At the r2SCAN+rVV10 level, rhombohedral ZnAlSbTe in R3m, #160 shows a hydrogenic donor ionization energy E_D of 17.0 meV, a hydrogenic donor radius of 38.3 Å and an effective static dielectric constant seen by a point charge of 11.1.

At the r²SCAN level, triclinic magnesium gallium nitride Mg3Ga3N5 in P-1, #2 shows a hydrogenic donor ionization energy E_D of 15.4 meV, a hydrogenic donor radius of 33.0 Å and an effective static dielectric constant seen by a point charge of 14.2.

According to r²SCAN, monoclinic Ga2Si2O7 in P21/c, #14 has a hydrogenic donor ionization energy E_D of 117.8 meV, a hydrogenic donor radius of 7.8 Å and an effective static dielectric constant seen by a point charge of 8.0.

According to r2SCAN+rVV10, MgHgTe2 in P-4m2 has a hydrogenic donor ionization energy E_D of 8.5 meV, a hydrogenic donor radius of 63.3 Å and an effective static dielectric constant seen by a point charge of 13.4.

According to r2SCAN+rVV10, cubic mercury beryllium telluride Hg3BeTe4 in P-43m, #215 has a hydrogenic donor ionization energy E_D of 1.9 meV, a hydrogenic donor radius of 204.1 Å and an effective static dielectric constant seen by a point charge of 18.8.

At the r2SCAN+rVV10 level, tetragonal Ag2AlBSe4 in I-4, #82 shows a hydrogenic donor ionization energy E_D of 25.9 meV, a hydrogenic donor radius of 29.8 Å and an effective static dielectric constant seen by a point charge of 9.4.

According to r²SCAN, orthorhombic ZnAl2GeN4 in Pmn21, #31 has a hydrogenic donor ionization energy E_D of 50.6 meV, a hydrogenic donor radius of 15.8 Å and an effective static dielectric constant seen by a point charge of 9.0.

At the r²SCAN level, Cu2ZnGeSe2S2 in Pmn21 shows a hydrogenic donor ionization energy E_D of 15.2 meV, a hydrogenic donor radius of 43.5 Å and an effective static dielectric constant seen by a point charge of 10.9.